1. CoNiSi [Pnma], Pd<sub>Si</sub> center, substituted fraction x = 1/8: HSE06 (remark: doubtful: it includes the strain energy of another functional's geometry) substitution energy -2.8 eV